Simulation summary

An indium-for-aluminum substitution in alpha-aluminium oxide (charge -2, In relaxed off the site) was studied in HSE06 hybrid DFT, where its In–O distance for the 3 nearest O atoms among the neighbors of In and of its initial site equals 2.16 Å, its In–O stretching force constant for the 3 nearest O atoms among the neighbors of In and of its initial site equals 7.7 eV/Å², its d(In–O) for the 4th–6th nearest O atoms among those neighbouring In or its original site equals 2.52 Å and its In–O bond-stretching force constant (4th to 6th closest O atoms among the neighbours of In and of its original site) equals 0.8 eV/Å².